DFT results

When ordered Al2Hf0.5Ti0.5O5 (space group Amm2) is calculated with GGA-PBEsol (remark: doubtful: the cell and its end members may not have kept one structure), the mixing energy relative to Al2TiO5 and Al2HfO5 in the Cmcm structure is 2.564 meV atom⁻¹.